First-principles data

substitutional W on an Ga site near the amorphous Al₂O₃/amorphous InGa₃Zn₂O₈ interface, 6.3 Å into the amorphous InGa3Zn2O8 from interface 1 / r2SCAN (remark: one site in one model; one charge is only metastable; the glass itself may hold the carrier; the same calculation in HSE06 missed its lab check) / thermodynamic charge-state transition energy (+2/+1) measured from the valence band top of amorphous InGa₃Zn₂O₈ 2.37 eV
missing O atom with N added, near the boundary of amorphous HfO₂ on amorphous InGa₃Zn₂O₈, 2.5 Å into the amorphous InGa3Zn2O8 from interface 1 / TASK (remark: one site in one model; includes a wider rearrangement of the stack; its depth differs with its charge; the same calculation in HSE06 missed its lab check) / thermodynamic charge-state transition energy (+4/+1) measured from the valence band top of amorphous InGa₃Zn₂O₈ 1.40 eV / thermodynamic charge-state transition energy (+4/0) measured from the valence band top of amorphous InGa₃Zn₂O₈ 1.34 eV